a-InGaZnO4 (cooling rate 3 K/ps), In atom (with a share of the trapped electrons; neighbours O at 2.18, 2.29, 2.35 and 2.51 Å; nearest metal Zn at 2.63 Å; 2.6 Å from the defect) at interstitial H (charge -1; as a hydroxyl; nearest metals Zn at 2.5 Å, In at 2.5 Å, Zn at 2.5 Å, In at 2.6 Å and Zn at 2.6 Å) by LAK ΔSCF on r2SCAN geometries (remark: not checked against measurements; a learned potential made the glass; it may ionize in a larger cell; metals trap two of the electrons, and in HSE06 such forms are almost never as stable as charge +1; includes a lasting rearrangement of the glass; without the cell's charged background, about 0.2 eV higher per unit of positive charge) -> core-level In 3d binding-energy shift (relative to its element's mean in the defect-free film) -0.35 eV
wurtzite AlN (P63mc), B on Al's site next to Mg on Al's site, charge +1, spin 1, about Cs symmetry, nucleus: Al with 4 N at 1.86 to 1.90 Å, 1.9 Å from the atom with the most spin, mean of 2 alike by hybrid DFT (HSE06) (remark: the isotropic part lacks core polarization) -> isotropic ²⁷Al hyperfine coupling a -13.6 MHz, axial ²⁷Al hyperfine coupling b (A∥ = a + 2b) 0.69 MHz
β-Si3N4(0001) with 6.0 NH2 and 6.0 NH per nm², band of the N-C stretch of CH3 bonded to N (mixed with the N-C stretch of CH2 bonded to C and N; C-C stretch of CH3 bonded to C; the highest in wavenumber of 3 such; one mode per cell) at the reacting site after the step N-H* + Hf(NEtMe)4 → N-Hf(NEtMe)3* + HNEtMe, 1.5 nm² cell by r2SCAN+rVV10 (remark: such values missed their lab check in r2SCAN+rVV10; the product may have lower forms) -> harmonic wavenumber 1131 cm-1
82° (-5 5 -6)/(2 1 -1) asymmetric grain boundary in θ-CuAl2 by DFT (r2SCAN) -> excess volume per area 0.12 Å
WSi2 (I4/mmm), Sc migration by the vacancy mechanism, on W's site, paired with a vacancy of W by optB86b-vdW on r2SCAN geometries (remark: not checked against measurements; an upper bound; activation energies built on it missed their lab check) -> migration barrier (within the (001) plane) 6.42 eV, upper bound on the migration barrier (in all three dimensions) 9.28 eV, top of the highest hop in which the guest moves (above the lowest guest-vacancy pair) 3.82 eV
otherwise H-terminated Si(110), gain peak (mostly the Si-H stretch of SiH bonded to three Si; the lower in wavenumber of 2 such) in the infrared difference spectrum (after less before, reacting groups only, field normal to the surface, 20 cm-1 line width) of the step SiCl4(g) → SiCl3* + Cl* (at two bonded surface atoms (bare Si and bare Si)), supercell cross-section 1.3 nm² by r2SCAN+rVV10 (remark: the product may have lower forms) -> harmonic wavenumber 2185 cm-1
tetragonal TiSrO3 (I4/mcm, tetragonal), Co(Ti), N↑ − N↓ equivalent to 3 μB at q = 0 and 4 μB at q = -1, higher-lying local minimum at q = 0 by hybrid DFT (HSE06) (remark: depends on the cell's size; may include a distortion of the host itself; from an extrapolated curve; such values missed their lab check) -> relaxation energy (charge 0, from the geometry of charge -1) 1.16 eV, Huang Rhys factor (charge 0, from the geometry of charge -1) 25
reaction Hf(N(CH3)2)3(NH3)(Cp)* → Hf(N(CH3)2)3(NH2)(Cp)* + H* on Hf/N-terminated HfN(100) by RPBE//rev-vdW-DF2 (remark: a much lower path may exist) -> activation barrier from the adsorbed reactant 1.39 eV
alpha-Al2O3 (R-3c), As on Al's site, net spin 1 μB at charge -3 and 0 μB at charge -4, in a metastable form at charge -4 by hybrid DFT (HSE06) (remark: one charge is never the lowest (negative U); an unsure charge correction; such values missed their lab check) -> emission width at 0 K (hole capture at charge -4) 0.70 eV
Co→Ir substitution (Co in place of Ir) at the Σ3 (111)[1-10] symmetric tilt GB in CsCl-structure IrAl, energetically preferred site, 0.62 nm² of boundary area per solute atom by DFT (r2SCAN) -> shortest Co-Ir distance from the solute 2.43 Å, shortest Co-Al distance from the solute 2.48 Å, Bader charge of the Co solute -0.89 e, Hirshfeld magnetic moment of the Co solute 1.52 μB, Voronoi volume of the Co solute 13.9 Å³
Hf0.5Zr0.5O2 in the tetragonal P42/nmc structure with Sc replacing 6.25% of the cations and Cl replacing 3.12% of the anions, zero stress, one Hf15Zr15Sc2O62Cl2 special quasirandom structure (SQS) by r2SCAN+rVV10 (remark: not checked against measurements; the tetragonal cell is distorted, and is tetragonal only on average) -> shortest edge of the pseudocubic cell 5.111 Å, middle edge of the pseudocubic cell 5.127 Å, longest edge of the pseudocubic cell 5.227 Å
La,H-codoped polar orthorhombic HfO2 (Pca2₁) with La on 6.25% of cation sites and H on 3.12% of anion sites, zero external stress, single Hf30La2O62H2 SQS cell, concerted ferroelectric switching via tetragonal geometry by r2SCAN+rVV10 (remark: this method missed its lab check; the tetragonal structure is distorted; real films switch at far lower fields) -> intrinsic coercive field from the path's steepest slope (forward) 17.7 MV/cm, intrinsic coercive field from the path's steepest slope (backward) 11.4 MV/cm
the gas-phase dissociative ionization e⁻ + W(CO)5(SMe2) → W(CO)5⁺ + Me2S + 2 e⁻ by PBE0-D3(BJ)//ωB97X-D3(BJ) (remark: not checked against measurements) -> thermochemical threshold energy at 0 K 10.01 eV
ZrS2 (P-3m1, trigonal), 1T phase, slip plane (0001), shear direction [-1100], remaining stresses relaxed to zero by optB88-vdW (remark: the same calculation in r2SCAN+rVV10 missed its lab check; the indices depend on the axes' setting, which may be turned 180° about c from the usual one) -> ideal shear strength (first peak of the true stress) 0.85 GPa
InP, nearest-neighbor O(P)–S(P) pair, charge +1, spin 1/2, about Cs symmetry, nucleus: S with 4 In at 2.63 to 2.72 Å, part of the defect, 2.72 Å from the atom with the most spin by DD-PBE0 on HSE06 geometries (remark: this charge is never the stable one) -> quadrupole coupling eQVzz/h of ³³S 2.57 MHz, net spin on the atom (in its Voronoi cell) 0.028 electrons
YAl3N4 (Cm), Er on Y's site, an ordered alloy by hybrid DFT (HSE06) -> highest stable charge 1 e, lowest stable charge 0.00 e